Simulation summary

## am-Al<sub>2</sub>O<sub>3</sub> with a surface F concentration of 7.2 at./nm², surface Al atom (bonded to F and 3 O; 1.6 Å below the adsorbate-free surface's top heavy atom) beside intact adsorbed AlMe3, coverage 0.90 per nm²
r²SCAN+rVV10 results
remark: one small patch, and a learned potential made the glass; the surface is metastable, as it has a lower form; partly dissociated, with a bond stretched by over 18%; at best metastable, as a reacted form is lower; a bond of the surface opens
bond length Al-F: 1.65 Å
shortest bond length Al-O: 1.76 Å
longest bond length Al-O: 1.85 Å